Simulation summary

* Na8GdGa6Ge5O24(CH4)(BH4) in P2: HSE06 calculated band gap 4.48 eV
* bixbyite yttrium(III) oxide: HSE06 calculated band gap 5.68 eV; vs lab value: band gap = 5.6 eV (cubic)
* B2 IrAl, (110) slab: r2SCAN work function 5.10 eV
* BaAg3Sb2 in C2/m: r2SCAN+rVV10 bulk modulus 57 GPa
* PrYSiO4Te in Pbcm: r2SCAN bulk modulus 113 GPa
* Fr2AgVSe4 in Fddd: r2SCAN+rVV10 density 5.55 g/cm³, energy above competing phases -33 meV/atom
* Mn3N4 in Pnma: r2SCAN shear modulus 100 GPa, Young's modulus 257 GPa
* Ni2VPb in P4/nmm: r2SCAN formation energy 0.00 eV/atom
* IrO2 in Pa-3, (211) surface: r2SCAN surface energy 2.14 J/m2
* Cu2SiO3 in P-42m: DD-r2SCANH with spin-orbit coupling calculated band gap 5.82 eV
* CsRb2Bi2Nb3O12 in R32: r2SCAN formation energy -2.28 eV/atom
* Nb3Co2Au3 in P4/mmm: r2SCAN largest atomic moment 1.60 μB, magnetisation 0.00 T, size of the spin polarisation at Fermi level 0.00 %, lead of parallel spins over the best other order -56 meV per magnetic atom